First-principles data

outward transport of fluorine atoms at the TaSi2 (10-12) facet terminated by silicon, 1.0 F atoms/nm², from the lowest-energy site at a depth of 2.15–4.3 Å to the lowest-energy site within 2.15 Å below the surface
functional: r2SCAN+rVV10 + harmonic transition-state theory on rescaled rev-vdW-DF2 geometries and vibrations
remark: not checked against measurements; a host atom moved far off its site; the saddle leads to a state with a displaced host atom
log₁₀ rate constant (s⁻¹) at 200 °C: 4.5
log₁₀ rate constant (s⁻¹) at 300 °C: 5.9
log₁₀ rate constant (s⁻¹) at 400 °C: 6.9

amorphous Si2N2O, reaction Si-O + H2 → Si-H + H-O of one molecule with one Si-O bond, at one 1.68 Å bond picked for a low product, with the attacked Si bonded to 3 O and 1 N, and the leaving O to 2 Si at an angle of 89° to the bond
functional: transition-state theory on r2SCAN+rVV10
remark: not checked against measurements; a learned potential made the glass; may be several orders of magnitude too high; no tunnelling or back reaction
log10 of the reaction rate constant k in s⁻¹ at 25 °C, starting from the molecular precursor state beside the bond: -21.0
log10 of the number of reactions per bond per second at 25 °C when equilibrated with the gas at 1 bar: -33.6